DFT results

Sc6SeS5(131) surface in C2/m was studied in r2SCAN+rVV10, where its surface energy per unit area equals 0.79 J/m2.

Cs2Si2Se5(130) surface in C2/c was studied in r2SCAN+rVV10, where its surface energy per unit area equals 0.25 J/m2.